Calculations on the (10-10)-plane 180° domain wall of wz-ZnSe (zigzag-type domain wall, IDB* configuration, strained biaxially by +3% transverse to the polar axis) with PBEsol (remark: not checked against measurements) yield a domain wall energy density of 101.6 mJ/m², an areal energy barrier for rigid domain-wall motion by one step of 201.3 mJ/m² and a polarization change across the domain wall of 110.0 μC/cm2.

With PBEsol, we obtain for the (11-20)-plane 180° domain wall of wz-AgI (armchair IDB, +3% biaxial strain in the c-plane) (remark: not checked against measurements) a domain wall energy density of 33.4 mJ/m², an areal energy barrier for rigid domain-wall motion by one step of 31.0 mJ/m² and a polarization change across the domain wall of 39.2 μC/cm2.

Calculations on the 180° DW on (010) in o-HfO2 (Pca21) (wall model: tetragonal pattern reversed, polar layers in register (local Pbca symmetry), ε_biaxial = +1% across the polar axis) with LDA on r2SCAN+rVV10 geometries (remark: not checked against measurements) yield a domain wall energy density of -23.5 mJ/m² and a barrier for the whole wall to move one step with oxygen crossing the cation plane of 252.3 mJ/m².

With r²SCAN, we obtain for the 180° DW on (100) in o-ZrO2 (Pca21) (with the tetragonal pattern reversed and the polar layers in register, strained across the polar axis by -1.5% along a and 0% along b) (remark: not checked against measurements) a domain wall energy density of 224.7 mJ/m², a barrier for the whole wall to move one step with oxygen crossing the cation plane of 25.0 mJ/m² and a change in polarisation across the wall, with O crossing the cation plane of 134.2 μC/cm2.

With r²SCAN, we obtain for the 180° domain wall on (100) in polar orthorhombic (Pca21) Hf0.5Zr0.5O2 (with the tetragonal pattern kept and the polar layers in register, cations ordered in planes that alternate along c, at -2% biaxial strain across the polar axis) (remark: not checked against measurements) a domain wall energy density of 270.9 mJ/m², a DW motion barrier for a uniform one-step displacement of the whole wall, O confined to its cation tetrahedron of 82.1 mJ/m² and a polarisation jump ΔP across the wall, oxygen not leaving its cation tetrahedron of 117.6 μC/cm2.

With r2SCAN+rVV10, we obtain for the (11-20)-plane 180° domain wall of wz-Al0.875Sc0.125N ({11-20} inversion domain boundary, 240 sites, one random draw of the alloy disorder) (remark: not checked against measurements) a domain wall energy density of 266 mJ/m² and an average activation energy per unit wall area for moving a flat domain wall by one step of 269 mJ/m².

Calculations on the (11-20)-plane 180° domain wall of wz-BN (armchair IDB, +4% biaxial strain in the c-plane) with r2SCAN+rVV10 (remark: not checked against measurements) yield a domain wall energy density of 790.3 mJ/m², an areal energy barrier for rigid domain-wall motion by one step of 929.6 mJ/m², a zero-barrier field for rigid domain-wall motion at 0 K of 69 MV/cm and a polarization change across the domain wall of 403.4 μC/cm2.

Calculations on the 180° domain wall on (31-40) in wurtzite MgSe (an IDB* with a kink every 3½ cells, whose step moves those kinks, at +3% biaxial strain across the polar axis) with r2SCAN+rVV10 (remark: not checked against measurements) yield a domain wall energy density of 68.1 mJ/m², an areal energy barrier for rigid domain-wall motion by one step of 32.3 mJ/m², a zero-barrier field for rigid domain-wall motion at 0 K of 15 MV/cm and a polarization change across the domain wall of 89.6 μC/cm2.

Calculations on the (11-20)-plane 180° domain wall of wz-Zn0.750Mg0.250O ({11-20} inversion domain boundary, 240 sites, one random draw of the alloy disorder) with r2SCAN on r2SCAN+rVV10 geometries (remark: not checked against measurements) yield a domain wall energy density of 181 mJ/m² and an average activation energy per unit wall area for moving a flat domain wall by one step of 118 mJ/m².

Calculations on the 180° domain wall on (10-10) in wurtzite Al0.954B0.046N (the zigzag inversion boundary IDB*, one random arrangement of 216 sites) with PBEsol on r2SCAN+rVV10 geometries (remark: not checked against measurements) yield a domain wall energy density of 242 mJ/m² and an average activation energy per unit wall area for moving a flat domain wall by one step of 488 mJ/m².

With PBEsol, we obtain for the 180° domain wall on (11-20) in wurtzite AlN (the armchair inversion boundary, at -3% biaxial strain across the polar axis) (remark: not checked against measurements) a domain wall energy density of 342.7 mJ/m², an areal energy barrier for rigid domain-wall motion by one step of 384.7 mJ/m² and a polarization change across the domain wall of 297.9 μC/cm2.

With r²SCAN, we obtain for the (10-10)-plane 180° domain wall of wz-GaP (zigzag-type domain wall, IDB* configuration, strained biaxially by -3% transverse to the polar axis) (remark: not checked against measurements) a domain wall energy density of 297.1 mJ/m², an areal energy barrier for rigid domain-wall motion by one step of 612.1 mJ/m² and a polarization change across the domain wall of 199.8 μC/cm2.

With LDA on r2SCAN+rVV10 geometries, we obtain for the 180° DW on (010) in o-Hf0.911Si0.089O2 (Pca21) (tetragonal pattern in antiphase across the wall, in-register polar layers, local Pbca (space group 61) arrangement, 168-site random-alloy model, one configuration only) (remark: not checked against measurements) a domain wall energy density of 0.0 mJ/m².

With LDA on r2SCAN+rVV10 geometries, we obtain for the (21-30)-plane 180° domain wall of wz-BeO (IDB* inversion domain boundary, kinks every 2½ unit cells, wall step by motion of these kinks, biaxial strain of +2% normal to the c axis) (remark: not checked against measurements) a domain wall energy density of 254.6 mJ/m² and an areal energy barrier for rigid domain-wall motion by one step of 178.0 mJ/m².

With r2SCAN+rVV10, we obtain for the 180° domain wall on (11-20) in wurtzite ZnO (the armchair inversion boundary, at -3% biaxial strain across the polar axis) (remark: not checked against measurements) a domain wall energy density of 260.5 mJ/m², an areal energy barrier for rigid domain-wall motion by one step of 200.1 mJ/m², a zero-barrier field for rigid domain-wall motion at 0 K of 23 MV/cm and a polarization change across the domain wall of 198.0 μC/cm2.

With HSE06 on r2SCAN+rVV10 geometries, we obtain for the 180° domain wall on (21-30) in wurtzite Zn0.750Mg0.250O (an IDB* with a kink every 2½ cells, whose step moves those kinks, one random arrangement of 216 sites) (remark: not checked against measurements) a domain wall energy density of 152 mJ/m².

With LDA on r2SCAN+rVV10 geometries, we obtain for the (11-20)-plane 180° domain wall of wz-GaN (armchair IDB, -3% biaxial strain in the c-plane) (remark: not checked against measurements) a domain wall energy density of 486.3 mJ/m² and an areal energy barrier for rigid domain-wall motion by one step of 418.5 mJ/m².

Calculations on the (10-10) 180° domain wall in R3c LiNbO3 (X wall, +1% biaxial strain in the (0001) plane) with HSE06 on r2SCAN+rVV10 geometries (remark: not checked against measurements; the cell's two walls differ) yield a domain wall energy density of 199 mJ/m² and an areal energy barrier for rigid domain-wall motion by one step of 18.2 mJ/m².

Calculations on the 180° domain wall on (11-20) in R3c LiTaO3 (the Y wall, at +2% biaxial strain across the polar axis) with HSE06 on r2SCAN+rVV10 geometries (remark: not checked against measurements) yield a domain wall energy density of 69.6 mJ/m² and an areal energy barrier for rigid domain-wall motion by one step of 15.0 mJ/m².

With r2SCAN on r2SCAN+rVV10 geometries, we obtain for the (10-10)-plane 180° domain wall of wz-Al0.667Gd0.333N (IDB* boundary (zigzag), random-alloy model with 216 sites, one configuration only) (remark: not checked against measurements; the walls aren't all flat) a domain wall energy density of 100 mJ/m² and an average activation energy per unit wall area for moving a flat domain wall by one step of 377 mJ/m².

With r²SCAN, we obtain for the (10-10)-plane 180° domain wall of wz-InN (zigzag-type domain wall, IDB* configuration, strained biaxially by +2% transverse to the polar axis) (remark: not checked against measurements; one structure has almost no gap) a domain wall energy density of 185.4 mJ/m² and an areal energy barrier for rigid domain-wall motion by one step of 281.7 mJ/m².

Calculations on the (10-10)-plane 180° domain wall of wz-Al0.833Ca0.083Si0.083N (IDB* boundary (zigzag), random-alloy model with 216 sites, one configuration only) with r2SCAN on r2SCAN+rVV10 geometries (remark: not checked against measurements) yield a domain wall energy density of 232 mJ/m² and an average activation energy per unit wall area for moving a flat domain wall by one step of 545 mJ/m².

Calculations on the 180° domain wall on (10-10) in wurtzite Al0.750Ga0.250N (the zigzag inversion boundary IDB*, one random arrangement of 216 sites) with HSE06 on r2SCAN+rVV10 geometries (remark: not checked against measurements) yield a domain wall energy density of 270 mJ/m² and an average activation energy per unit wall area for moving a flat domain wall by one step of 560 mJ/m².

With LDA on r2SCAN+rVV10 geometries, we obtain for the (11-20)-plane 180° domain wall of wz-Al0.500Mg0.250Ti0.250N ({11-20} inversion domain boundary, 240 sites, one random draw of the alloy disorder) (remark: not checked against measurements) a domain wall energy density of 206 mJ/m² and an average activation energy per unit wall area for moving a flat domain wall by one step of 145 mJ/m².

Calculations on the 180° DW on (010) in o-Hf0.929Ti0.071O2 (Pca21) (tetragonal pattern in antiphase across the wall, in-register polar layers, local Pbca (space group 61) arrangement, 168-site random-alloy model, one configuration only) with PBEsol on r2SCAN+rVV10 geometries (remark: not checked against measurements) yield a domain wall energy density of -25 mJ/m² and a mean barrier for the wall to move one step, held flat (with oxygen crossing the cation plane) of 236 mJ/m².

Calculations on the (10-10)-plane 180° domain wall of wz-Ga0.833B0.167N (IDB* boundary (zigzag), random-alloy model with 216 sites, one configuration only) with LDA on r2SCAN+rVV10 geometries (remark: not checked against measurements) yield a domain wall energy density of 373 mJ/m² and an average activation energy per unit wall area for moving a flat domain wall by one step of 607 mJ/m².

Calculations on the 180° domain wall on (11-20) in wurtzite Al0.542Sc0.458N (the armchair inversion boundary, one random arrangement of 240 sites) with LDA on r2SCAN+rVV10 geometries (remark: not checked against measurements) yield a domain wall energy density of 157 mJ/m² and an average activation energy per unit wall area for moving a flat domain wall by one step of 106 mJ/m².

With r2SCAN+rVV10, we obtain for the 180° domain wall on (110) in tetragonal KNbO3 (at -1% biaxial strain across the polar axis) (remark: not checked against measurements) a domain wall energy density of 19.4 mJ/m², a polarization change across the domain wall of 90.5 μC/cm2, a normal expansion at the domain wall, δ_⊥ of 1 pm and a largest Bloch-like polar displacement in the wall of 0.000 Å.

Calculations on the (11-20)-plane 180° domain wall of wz-Al0.583Sc0.208Y0.208N ({11-20} inversion domain boundary, 240 sites, one random draw of the alloy disorder) with PBEsol on r2SCAN+rVV10 geometries (remark: not checked against measurements) yield a domain wall energy density of 167 mJ/m² and an average activation energy per unit wall area for moving a flat domain wall by one step of 118 mJ/m².

Calculations on the (10-10)-plane 180° domain wall of wz-CdSe (zigzag-type domain wall, IDB* configuration, strained biaxially by +3% transverse to the polar axis) with r²SCAN (remark: not checked against measurements) yield a domain wall energy density of 70.2 mJ/m², an areal energy barrier for rigid domain-wall motion by one step of 128.7 mJ/m² and a polarization change across the domain wall of 88.5 μC/cm2.

With PBEsol, we obtain for the 180° domain wall on (10-10) in wurtzite CdS (the zigzag inversion boundary IDB*, at +3% biaxial strain across the polar axis) (remark: not checked against measurements) a domain wall energy density of 79.3 mJ/m², an areal energy barrier for rigid domain-wall motion by one step of 131.1 mJ/m² and a polarization change across the domain wall of 96.1 μC/cm2.

With LDA on r2SCAN+rVV10 geometries, we obtain for the (21-30)-plane 180° domain wall of wz-Al0.833Y0.167N (an IDB* broken by a kink at every 2.5 cells, which steps forward by shifting these kinks along, for one random draw of 216 sites with no configurational averaging) (remark: not checked against measurements; a lower form on the path isn't counted) a domain wall energy density of 237 mJ/m².